Simulation summary

Q: What does SCAN+rVV10 give for InAsO4 (I41/a)?
A: The ΔE_f is -1.66 eV/atom.
Experiment gives InAsO4 (phase not stated) a formation enthalpy of -1.69 eV/atom (298 K).